the oxidation of the Si–Ge bond in the SiGe cluster model SiH2(GeH3)-GeH3 by H2SO5 in aqueous solution (3 further explicit waters, etchant at 1 mol/L, its parts already together, one-step oxidation) was studied in ωB97M-V/SMD//B3LYP-D4 (remark: this method missed its lab check), where its Gibbs free energy of association of the separated reactants into the reactant complex at 25 °C equals 31.3 kJ/mol, its Gibbs energy of the transition state relative to the separated reactants (Si-O forms, Ge-O forms, Si-Ge breaks, O-O breaks and 2 H transfers, 25 °C) equals 136.8 kJ/mol and its Gibbs energy ΔG of the post-reactive complex relative to the reactants at infinite separation (25 °C) equals -419.9 kJ/mol.

Within LC-ωPBE-D3(BJ)/SMD//B3LYP-D4 with no outer waters and a literature proton hydration energy, the aqueous half-reaction [FeF(H2O)5]²⁺ + e⁻ ⇌ [FeF(H2O)5]⁺ (remark: the same calculation in ωB97M-V/SMD missed its lab check; the method's mean absolute error on like measurements is 0.44 V) is found to have an E⁰ vs. standard hydrogen electrode of 1.36 V.

Pt_Pd point defect in a free-standing Cairo-pentagonal PdS2 monolayer was studied in r2SCAN+rVV10, where its favoured charge state q for E_F in the middle of the gap equals 0.00 e.

Within rev-vdW-DF2, O-doped stepped Ru(10-15) (one dopant atom on the Ru site 3.9 Å below the surface) (O relaxes off the site) is found to have a h_O above the clean-surface top atomic plane of -4.81 angstrom, a displacement Δr of O from its nominal lattice site of 0.98 angstrom, a shortest d(O–Ru) of 1.99 angstrom, a Bader charge on O of -0.83 e and a maximum host-atom displacement Δr_max of 0.06 angstrom.

Rh incorporated on the Si sublattice in zinc blende SiGe (an ordered alloy, net spin 1 μB at charge 0 and 0 μB at charge -1) was studied in r2SCAN meta-GGA (remark: the same atoms are lower as another defect; such energies were too low in their lab check), where its vertical photoionisation energy for electron release from charge state -1 equals 0.28 eV and its vertical transition energy for radiative hole capture, initial charge state -1 equals 0.49 eV.

Within DFT (PBEsol), the band of the rock of NH2 bonded to Al (3 modes per cell) at the reacting site after the step N-H* + MoO2Cl2 → N-MoO2Cl* + HCl on (NH2 + H)/AlN(10-10) at full coverage (one NH2 atop each surface Al, one H atop each surface N) (0.9 nm² cell) (remark: not checked against measurements; the product may have lower forms; less sure, as it couples to atoms that were held) is found to have a surface-normal component of the infrared intensity per cell of 1.8 km/mol.

The P-Mg pair (P_Si–Mg_Si) in low quartz (SiO2) (charge -1, C1 symmetry, atom: the defect's P, with 4 O as neighbours) was studied in r2SCAN meta-GGA, where its largest principal self-force constant with all other atoms frozen equals 87.1 eV/Å², its on-site force constant along the intermediate principal axis (all other atoms fixed) equals 56.9 eV/Å² and its minimum principal value of the onsite force-constant tensor Φ_ii (all other atoms clamped) equals 55.9 eV/Å².

Within harmonic transition-state theory on r2SCAN+rVV10//rev-vdW-DF2, the reaction MoO2Br2* + Si* → MoO2Br* + SiBr* on Mo(110) precovered with 10.7 Si per nm² (1.12 nm² cell) (remark: the same calculation in rev-vdW-DF2 missed its lab check on clean surfaces' barriers; an adsorbed state may be short-lived; the surface itself rearranges; only an estimate, as no saddle converged; may be too fast, as any rise to the separated fragments isn't counted) is found to have a log10 of the forward rate constant in site⁻¹ s⁻¹ at 200 °C and unit coverages of 6.9, a log10 of the forward rate constant in site⁻¹ s⁻¹ at 300 °C and unit coverages of 7.7 and a log10 of the forward rate constant in site⁻¹ s⁻¹ at 400 °C and unit coverages of 8.3.